First-principles data

We ran r²SCAN+rVV10 on the band of the Si-O stretch of O bonded to Hf and Si (mixed with the Si-O stretch of OH bonded to Si; the lower in wavenumber of 2 such; one mode per cell) at the reacting site before the step (O)2Hf(NEtMe)2* + H2O → (O)2Hf(NEtMe)(OH)* + HNEtMe (earlier: Hf(NEtMe)4 binds at O-H and loses NEtMe as HNEtMe, then the grafted group loses NEtMe as HNEtMe to another O-H) on amorphous SiO2 with 4.1 OH per nm² (1.5 nm² cell) (remark: not checked against measurements; one small patch, and a learned potential made the glass) and found that its infrared intensity I⊥ (per cell, field perpendicular to the surface plane) is 52 km/mol.